First-principles data

We ran PBEsol on Li2Co2Ga3 [I4/mmm] and found that its density is 6.21 g/cm³, its energy above competing phases is 38 meV/atom and its states at Fermi level is 0.49 per eV per atom.

When InSn4Sb [R-3m] is calculated with RPBE (remark: on (0001)), the potential of zero charge in RPBE is -0.15 V and the double layer's capacitance in RPBE is 14.2 μF/cm².

We ran r2SCAN on Ca2SiS4 [P21/m] and found that its net magnetic moment is 0.00 μB per atom.

When NiMnO3 [Ibca] is calculated with HSE06, the formation energy is -1.52 eV per atom.

We ran r2SCAN on Zn3V2O8 [P4332] and found that its depth of the self-trapped hole's level is 0.45 eV and its hole self-trapping energy is 0.08 eV.

We ran r²SCANh on Ba20AgW6ReO42 [R-3] and found that its volume is 16.2 Å³ per atom.

When the (130) surface plane of InAl2Sb3 [C222] is calculated with r²SCAN+rVV10, the surface energy is 0.68 J/m².

We ran r2SCAN on ordered NbGaGe0.5Si0.5 [Amm2] and found that its volume is 15.8 Å³ per atom.

When PbSnNb2S4 [P3m1] is calculated with r²SCAN+rVV10, the formation energy is -0.99 eV per atom.

When Th3Ir3O11 [Pn-3] is calculated with r2SCAN, the density is 11.76 g/cm³, the energy above competing phases is 208 meV/atom, the cohesive energy is 6.57 eV/atom and the states at Fermi level is 0.30 per eV per atom.

We ran HSE06 on delta-Y2Si2O7 [Pnma] and found that its net magnetic moment is 0.00 μB per atom.

We ran r2SCAN on YThN2 [R-3m] and found that its volume is 16.0 Å³ per atom.

When Tl2SiO5 [C2/c] is calculated with DD-RSH-CAM with spin-orbit coupling, the computed band gap is 2.52 eV.

When Ge5Si3 [P-43m] is calculated with r2SCAN, the density is 4.29 g/cm³, the energy above competing phases is 11 meV/atom and the cohesive energy is 4.16 eV/atom.

We ran HSE06 on Hg3CdTe2S2 [C2] and found that its computed least direct gap is 0.45 eV and its computed band gap with spin-orbit coupling is 0.31 eV.

We ran r2SCAN on the (102) surface plane of BaGe [P212121] and found that its work function is 2.22 eV.

When PbY6Ge2S14 [P3] is calculated with r2SCAN, the bulk modulus is 67 GPa.

When InTaSe2 [P-6m2] is calculated with r²SCAN+rVV10, the computed band gap is 0.00 eV.

We ran r2SCAN on the (0001) surface plane of Mg2Sn5Te8 [P-3m1] and found that its surface energy is 0.10 J/m².

We ran r2SCAN on alpha-WO3 [P4/ncc] and found that its formation energy is -2.31 eV per atom. When WO3 (P21/c) is measured, the formation enthalpy is -200.84 kcal/mol (298 K, yellow form).

When the (11-21) surface plane of epsilon-Fe2N-type V2C is calculated with r2SCAN, the surface energy is 2.92 J/m².

We ran r²SCAN+rVV10 on Pd31Se6 [Cmm2] and found that its density is 10.10 g/cm³, its energy above competing phases is 55 meV/atom, its cohesive energy is 4.25 eV/atom and its states at Fermi level is 1.28 per eV per atom.

When FeTaO4 [I41md] is calculated with r²SCAN+U, the density is 7.47 g/cm³ and the energy above competing phases is 19 meV/atom.

We ran r²SCAN+rVV10 on the neutral Se vacancy (VSe) in Ba3MgCdAs2Se2 [R3m] and found that its change of the net moment by a vacancy is 1.01 μB.

We ran r²SCAN+rVV10 on PbCdI4 [Pnma] and found that its volume is 42.2 Å³ per atom.

When the (100) surface plane of Zr3Ru12AlC4 [P4/mmm] is calculated with r2SCAN, the adsorption energy of whole N2 in r2SCAN is -2.15 eV.

When ordered Sb2Te1.5Se1.5 [Cm] is calculated with r²SCAN+rVV10, the bulk modulus is 32 GPa.

When the (110) surface plane of Mo3Pd2 [I4/mmm] is calculated with r2SCAN, the work function is 4.61 eV.

When the (100) surface plane of CaSi2B2O8 [P-1] is calculated with r2SCAN, the surface energy is 0.73 J/m².

When ScHf6TiN10 [P-1] is calculated with r2SCAN, the density is 9.66 g/cm³, the energy above competing phases is 77 meV/atom and the cohesive energy is 7.11 eV/atom.

We ran HSE06 on Ba6Mg7F26 [Immm] and found that its computed least direct gap is 9.41 eV.

When K4Pd(PO4)2 [C2/m] is calculated with HSE06, the formation energy is -2.11 eV per atom.